Calculated properties

gallium aluminum phosphide (GaAlP₂) in P4̄m2; PBE; lattice constant a: 3.895 Å; lattice constant c: 5.500 Å; density: 3.157 g/cm³; mean distance to the nearest neighbour: 2.382 Å; shortest distance from Al to its first shell of neighbours: 2.380 Å; longest distance from Al to its first shell of neighbours: 2.380 Å
scandium gallium aluminum nitride (ScGaAl₂N₄) in P4̄2m; PBEsol; bulk modulus: 180 GPa
GeO₆PbTi₂ in I4mm; HSE03; calculated band gap: 2.76 eV
lanthanum aluminum sulfide (LaAlS₃) in I4̄m2; PBEsol (remark: doubtful); hole mass (harmonic mean over directions): 1.188 m_e
mercury zinc selenide (Hg₃Zn₅Se₈) in Pm, +1% biaxial strain in the (001) plane; PBE; lattice constant a: 7.340 Å; lattice constant b: 4.224 Å; lattice constant c: 13.88 Å; density: 6.113 g/cm³; mean distance to the nearest neighbour: 2.532 Å; shortest distance from Se to its first shell of neighbours: 2.471 Å
tungsten aluminum nitride (WAlN₂) in P3m1; PBE; volume: 9.8 Å³/atom
NiAs-type CuSn, +1% uniaxial strain along [0001]; LAK; density of states within about 0.2 eV of the Fermi level: 0.292 states/eV per atom; mean Fermi velocity: 11.69 10⁵ m/s
Bi3AlO6 in R3; rSCAN (remark: doubtful: it includes the strain energy of another functional's geometry); energy of formation: -1.62 eV/atom